Simulation summary

bare AlN(10-10), ordered monolayer of the sulfonic acid C4H10O3S (R-SO3H → RSO3* + H*, R = butyl, H* on a surface anion), 3.24 molecules per nm², 1 per cell / r2SCAN+rVV10 on rev-vdW-DF2 geometries (remark: not checked against measurements) / ΔE_rxn per molecule (vs uncoated surface + gas, negative if favourable) -5.60 eV
hydroxyl-covered monoclinic ZrO₂(1̄11) with a bridging OH density of 4.5 × 10¹⁴ cm⁻², surface Zr atom (bonded to 6 O, and to N of the adsorbate; 1.6 Å below the adsorbate-free surface's top heavy atom) beside intact adsorbed N2H4, surface coverage 0.75 nm⁻² / r2SCAN ΔSCF on r2SCAN+rVV10 geometries (remark: its lab check passed, but had no case like this; its calibration, in a metal, may not carry over; less sure for a transition metal in a compound) / EB(Zr 3d5/2) (adsorbate-free surface E_vac = 0, calibrated to one experimental line) 185.84 eV
short-circuited Mo(110)/Hf₀.₅Zr₀.₅O₂(001)/Mo(110) capacitor with a polar Pca2_1 film, 8-cation-plane ordered-alloy film, bcc Mo electrodes strained to the film's in-plane lattice, abrupt monodomain model, P referenced to cubic fluorite, top electrode's interfacial plane replaced by W, polarization directed away from the top interface / r2SCAN+rVV10 (remark: not checked against measurements) / P⊥(mid-film)/P⊥(bulk) 101 %
polar orthorhombic hafnium oxide (space group #29), complex formed by an Al-on-Hf substitution and an interstitial H atom, charge +1, spin 1/2, about C1 symmetry, nucleus: Hf with 7 O at 2.05 to 2.26 Å, 2.13 Å from the atom with the most spin / DD-PBE0 on HSE06 geometries (remark: a lower, rearranged state exists; the electron may be partly the host's own; the isotropic part lacks core polarization) / isotropic component of the ¹⁷⁷Hf hyperfine tensor -13.0 MHz / axial part (A∥ − A_iso)/2 of the ¹⁷⁷Hf hyperfine tensor -0.35 MHz
vitreous La₂Si₂O₇, reaction Si-O + NH3 → Si-NH2 + H-O of one molecule with one Si-O bond, lowest value found among bonds of this type / rev-vdW-DF2 on r2SCAN+rVV10 geometries (remark: barely checked against measurements; a learned potential made the glass; probably about 0.2 eV too low, to judge by coupled cluster on molecules; the search is unsure in glasses with a metal; includes a lasting rearrangement of the glass) / TS energy (relative to the isolated molecule and bare glass) 0.50 eV
α-gallium nitride, Sr-on-Ga substitution, in the q = -1 charge state / PBEsol (partly with r2SCAN force constants) + T-matrix (remark: not checked against measurements; the defect's scattering is probably a little low; a charged defect's resonance can depend on the cell's size; from a small supercell, whose images affect the defect strongly) / lowest resonance frequency in phonon scattering from the phase shifts, including broad resonances 2.7 THz
the gas-phase abstraction Sc(acac)3 + CH3 → Sc(CH3C(O)CHC(CH2)O)(acac)2 + CH4, acac: acetylacetonate / r2SCAN-D4//ωB97X-D3(BJ) (remark: the same calculation in ωB97M-V missed its lab check on transition metals' reaction enthalpies) / ΔH_rxn at 298 K -48.2 kJ/mol
4H-silicon carbide, complex formed by a Mg-on-Si substitution and an interstitial O atom, 4H polytype, charge +1, spin 1/2, on the quasi-cubic site of Si, about C1 symmetry, nucleus: C with 3 Si at 1.82 to 1.83 Å and 1 Mg at 2.02 Å, 3.52 Å from the atom with the most spin / HSE06 hybrid DFT / ¹³C hyperfine A-tensor eigenvalue closest to zero -0.01 MHz / A(¹³C) principal value (second largest in magnitude) -0.16 MHz / largest-magnitude principal value of the ¹³C hyperfine tensor 24.8 MHz / core contribution to A_iso(¹³C) -9.38 MHz
an As vacancy with added H near the interface of Al2O3 on As-terminated In0.5Ga0.5As(001), 1.1 Å into the In0.5Ga0.5As from interface 1, the upper As-terminated (001) face of In0.5Ga0.5As against Al2O3 / r2SCAN meta-GGA (remark: one site in one model; shallow levels aren't counted) / stable charge from the valence band maximum to the conduction band minimum of In₀.₅Ga₀.₅As 2 e
O interstitial in amorphous In-Ga-Zn-O (In:Ga:Zn = 2:3:1), site whose relaxed q = 0 state is a peroxy group, bonds in Å: first O to Ga 2.09, In 2.26 and In 2.42, second O to In 2.18 and 2.28 / HISS (remark: a learned potential made the glass; not checked against measurements, and a related check on crystals missed; a single hole may be bound too weakly; one site in one model; includes a lasting rearrangement of the glass; a lower form of another sort isn't counted) / effective correlation energy U -0.85 eV
gas-phase formation of W(NH₂)₃Br₂ and HBr from W(NH₂)₂Br₃ and NH₃ by protonolysis / transition-state theory with Eckart tunneling on PW6B95-D3(BJ)//ωB97X-D3(BJ) (remark: the same calculation in ωB97M-V missed its lab check on rates; strong spin-orbit coupling is left out) / log10 k_HPL at 100 °C (k in cm³/molecule/s) -16.3 / log10 k_HPL at 200 °C (k in cm³/molecule/s) -15.7 / log10 k_HPL at 300 °C (k in cm³/molecule/s) -15.3 / log10 k_HPL at 400 °C (k in cm³/molecule/s) -15.0
bare Ge(100), with buckled dimers (p(2×2)), Hf atom (in C6H18HfN3; bonded to 2 N and 2 H, and to 2 Ge of the surface) of the adsorbed product of the step Hf(NMe2)3* → Hf(NMe2)2* + NMe2* (earlier: Hf(NMe2)4 dissociates at its bond to NMe2), coverage 0.78 per nm² / r2SCAN ΔSCF on r2SCAN+rVV10 geometries (remark: not checked against measurements; the product may have lower forms; less sure for a transition metal in a compound) / initial-state contribution to the Hf 4f7/2 core-level shift relative to Hf bonded to 4 N in gaseous Hf(NMe2)4 3.06 eV
single-silanol-terminated (101) surface of α-cristobalite SiO₂ with a hydroxyl density of 4.9 nm⁻², etch step H(g) → H (on the site's own Si), with the surface's Si-C parted (the first reaction of H• near the Si-O back bond of (*CH2)2(*O)SiF; CH2 in place of two of the site's O neighbours), periodic slab with a lateral area of 1.63 nm² / HSE06-D3(BJ)//r2SCAN+rVV10 with a CCSD(T) cluster correction (remark: not checked against measurements) / E_ads = E(surface + reactant) − E(surface) − E(reactant) -0.07 eV / energy change on forming the product from the separated reactants 0.16 eV
amorphous In-Ga oxide (In:Ga = 3:1), O atom (bonded to 3 In; to 4 In without the defect; 3.24 Å from the defect) at an O vacancy with one H 3.6 Å away (charge -1; as H on metal; the missing O was bonded to 3 In and 1 Ga; the metals nearest to the vacant site are Ga at 1.3 Å, In at 1.7 Å, In at 2.6 Å, In at 2.6 Å and In at 3.7 Å) / r2SCAN meta-GGA (remark: not checked against measurements; a learned potential made the glass; metals trap two of the electrons, and in HSE06 such forms are almost never as stable as charge +1; without the cell's charged background, about 0.2 eV higher per unit of positive charge; with the core hole its sign may differ) / initial-state contribution to the O 1s binding energy shift from the average over O atoms in the defect-free film -0.07 eV / initial-state O 1s core-level binding energy shift relative to the same atom in the defect-free structure -0.19 eV
V_O near the a-La₂O₃/a-SiO₂ interface, at a depth of 4.9 Å in amorphous La₂O₃ from interface 1, 4-fold coordinated by La / HISS (remark: one site in one model; includes a wider rearrangement of the stack; not converged with the cell's size; a lower structure may be missing; the same calculation in HSE06 missed its lab check) / U_eff (q = +1) 0.23 eV
clean α-Al₂O₃(11̄02) surface, Br atom (bonded to Al of the surface; accepting an H bond from O) of reacted HBr (split into Br (on Al) and H (on O)), surface coverage 0.82 nm⁻² / r2SCAN+rVV10 (remark: other products may be lower) / Br–Al(surf) bond length 2.41 Å / H···A distance as acceptor A in O–H···A 2.16 Å / vertical position with respect to the top non-H surface atom prior to adsorption 2.1 Å
hydroxylated anatase TiO2(001), with 4.7 terminal OH per nm², surface Ti atom (bonded to 4 O, and to 2 N of the adsorbate; 1.4 Å below the adsorbate-free surface's top heavy atom) beside the adsorbed product of the step OH* + N2H4 → NHNH2* + H2O, coverage 0.78 per nm² / r2SCAN ΔSCF on r2SCAN+rVV10 geometries (remark: the real surface's full reconstruction is left out; its calibration, in a metal, may not carry over; the product may have lower forms; less sure for a transition metal in a compound) / EB(Ti 2p3/2) (adsorbate-free surface E_vac = 0, calibrated to one experimental line) 462.81 eV
O vacancy near the interface of the (001) face of monoclinic HfO₂ on amorphous SiO₂, 0.6 Å into the amorphous SiO2 from interface 1, total charge +2, reaction: H in the O vacancy + H on a nearby anion → the vacancy + H2 / HSE06 + transition-state theory with a kT/h prefactor (remark: one path at one site in one model; not checked against measurements) / log10 kf (kf in s⁻¹, ZPE-corrected) at 125 °C 6.1 / log10 kf (kf in s⁻¹, ZPE-corrected) at 400 °C 9.1 / log10 of the reverse-reaction rate per second with zero-point vibrational energy correction, 125 °C -4.7 / log10 of the reverse-reaction rate per second with zero-point vibrational energy correction, 400 °C 2.7
reaction Cu(P(CH3)3)(acac)* → Cu(P(CH3)3)* + acac* on Al/Cu-terminated η2-CuAl(001) (axes b < c < a), acac: acetylacetonate / optB88-vdW//rev-vdW-DF2 (remark: the same calculation in rev-vdW-DF2 missed its lab check) / activation energy (Ea) relative to the adsorbed reactant state 0.24 eV / transition-state energy referenced to the vapor-phase reactant -3.25 eV
AlMe2(OiPr) adsorbed on bare Cu2O(111), coverage 0.81 per nm², reacted: split into AlC4H10O (on Cu and O) and CH3 (on O), 1 Al-C bond opened / RPBE-D3//r2SCAN+rVV10 (remark: not checked against measurements; counts from the monomer, though the vapour can be largely dimers; other products may be lower) / E_ads for reactive adsorption from the gas phase (negative if exothermic) -3.87 eV
CaF2 (space group Fm-3m), La on Ca's site, net spin 0 μB at charge +1 and 1 μB at charge 0 / HISS + one-dimensional multiphonon theory with HSE06 coupling (remark: from an extrapolated curve; near or past the s-wave limit, so it only shows fast capture; such values missed their lab check badly, and real capture can be far faster) / direct non-radiative multiphonon capture cross-section for electrons at room temperature, defect initially in charge state +1 1.2e-13 cm²
Si-O bond cleavage of the [Si(OH)₃-OAl(OH)₃]⁻ cluster (model of Al silicate) by HF (aq), 3 extra explicit H2O, [etchant] = 1 M, associative alternative to the lowest pathway found / LC-ωPBE-D3(BJ)/SMD//B3LYP-D4 (remark: this method missed its lab check; the metal has fewer neighbors than in many solids, so may react far more easily than its film; the metal may hold too few waters; forms with a further bridge, which can be much lower, were left out) / overall free-energy barrier ΔG‡ (25 °C, largest climb from the reactants or any earlier minimum) 63.3 kJ/mol
bare β-Ga₂O₃ (010) surface, N atom (bonded to 2 C and Hf) of intact adsorbed Hf(NMe2)4, surface coverage 0.73 nm⁻² / HSE06 ΔSCF on r2SCAN+rVV10 geometries (remark: its lab check passed, but had no case like this; the surface is metastable, as it has a lower form; partly dissociated, with a bond stretched by over 18%; a bond of the surface opens) / EB(N 1s) (adsorbate-free surface E_vac = 0, calibrated to one experimental line) 403.65 eV
Ti (space group P63/mmc), Ca migration by the vacancy mechanism, on Ti's site, paired with a vacancy of Ti / r2SCAN meta-GGA (remark: a structure wasn't relaxed in its final electronic state) / m_Ca, lowest-energy state 0 μB / ground-state relaxation volume 4.2 Å3 / nearest calcium-titanium separation in the lowest-energy state 2.84 Å
vanadium on Mo's site beside O on Te's site in free-standing monolayer 2H-MoTe2 / dielectric-dependent range-separated hybrid r2SCAN (remark: the defect holds the carrier little better than the perfect sheet does; such values missed their lab check) / charge-state transition level (−2/−1) referenced to the VBM 2.10 eV / charge-state transition level (−2/−1) under the CBM -0.19 eV / ε(-1/-2) vs. vacuum -3.30 eV
polar orthorhombic (Pca21) HfO₂ with Y on 12.5% of the cation sites and compensating vacancies on 3.12% of the O sites, (111)-oriented film at -2% epitaxial strain, biaxial, one Hf₂₈Y₄O₆₂ special quasirandom structure, uniform switching through the Pbcm phase, oxygen ions passing through the cation planes / HSE06 on r2SCAN+rVV10 geometries / theoretical energy gap (at the transition state) 4.88 eV
amorphous phase of In-Ga-Zn-O with 3:2:1 cation stoichiometry, O atom (bonded to 2 In and 1 Ga; 2.96 Å from the defect) at interstitial H (charge -1; as H on metal; nearest metals In at 1.9 Å, In at 2.2 Å, In at 2.7 Å, In at 2.8 Å and Ga at 2.9 Å) / r2SCAN meta-GGA (remark: not checked against measurements; a learned potential made the glass; usually not the lowest form at this charge; without the cell's charged background, about 0.2 eV higher per unit of positive charge; with the core hole its sign may differ) / initial-state contribution to the O 1s binding energy shift from the average over O atoms in the defect-free film -0.29 eV / initial-state O 1s core-level binding energy shift relative to the same atom in the defect-free structure -0.01 eV
cubic dysprosium oxide, interstitial Au atom / G0W0@r2SCAN + r2SCAN relaxation energies (remark: a lower state may be missing; spin-orbit coupling matters here, and is left out; less sure for a partly filled d or f shell; the carriers may be the host's own; an unsure finite-size correction; the host's gap may be too narrow; not converged with the cell's size; not checked against measurements) / charge-state transition level (+1/+3) referenced to the VBM 1.06 eV
galena (PbS) (space group Fm-3m), interstitial Ru / r2SCAN+rVV10 with HSE06 band edges (remark: a lower state may be missing; a charge may not be stable; a further charge may be stable; this method missed its lab check) / maximum stable charge state 3 e
aqueous conversion of [Co(NO3)(OH)(H2O)4]⁺ (octahedral, singlet, ligand bound by 1 O) to [Co(NO3)(OH)(H2O)3]⁺ (octahedral, quintet, ligand bound by 2 O), balanced by liquid water; ligand, in any protonation state: nitrate / PBE0-D3(BJ)/SMD//B3LYP-D4 with no outer waters (remark: not checked against measurements; a closed shell was kept, though an open one is lower) / ΔG° at 25 °C -36.9 kJ/mol
a-In-Zn-O (cation ratio In:Zn = 1:3), O atom (bonded to 2 In and 2 Zn; 3.09 Å from the defect) at an O vacancy with one H 4.1 Å away (charge -1; as H on metal; the missing O was bonded to 1 In and 3 Zn; the metals nearest to the vacant site are In at 1.4 Å, Zn at 1.8 Å, Zn at 2.1 Å, Zn at 2.7 Å and Zn at 3.3 Å) / HSE06 on r2SCAN geometries (remark: such values missed their lab check; a learned potential made the glass; it may ionize in a larger cell; metals trap two of the electrons, and in HSE06 such forms are almost never as stable as charge +1; the sign means little, as η is near 1) / C_Q(¹⁷O) -1.64 MHz
reaction Co(CH3CH(CH2)CH3)(tmeda)Cl* → Co(tmeda)Cl* + CH3CH(CH2)CH3* on Al/Co-terminated CoAl(110), tmeda: tetramethylethylenediamine / harmonic transition-state theory on RPBE//rev-vdW-DF2 (remark: no saddle was found on the path; further bonds break past the saddle) / base-10 logarithm of the per-site reverse rate constant in s⁻¹ at 300 °C and unit coverages 5.4